## Pb2HgSnTe3Se in #6
PET-MAD-S 1.6 (machine-learned potential) results
remark: doubtful: the cell and its end members may not have kept one structure
energy of mixing from Pb2HgSnTe4 and Pb2HgSnSe4 in the P2/m structure: 1.787 meV/atom